DFT-PBEsol gives B solute at the (11-21)[1-100] symmetrical tilt grain boundary in hcp Ru (one solute atom per 0.84 nm²) (remark: the same calculation in r2SCAN missed its lab check) a segregation energy from an interstitial site in bulk Ru (negative if bound) (most stable site) of -0.35 eV.